Simulation summary

| formula | symmetry | system | functional | electronic DOS in a window of about ±0.2 eV centered on the Fermi energy [states/eV per atom] |
|---|---|---|---|---|
| In4ISe2S | Cm | at 2 GPa | DFT (PBEsol) | 0.435 |